Al3 Co1 Zr1 in Pnma
functional: DFT (r2SCAN)
cell volume per atom: 15.8 A^3/atom

As1 La1 Pt3 in I4mm
functional: DFT (r2SCAN)
La-site V<sub>zz</sub>: 0.69 ×10²¹ V/m²
asymmetry parameter η of the La EFG tensor: 0.00
size of the La NMR quadrupolar coupling C<sub>Q</sub>: 3.42 MHz
highest La NQR frequency: 0.733 MHz
As-site V<sub>zz</sub>: -1.49 ×10²¹ V/m²
asymmetry parameter η of the As EFG tensor: 0.00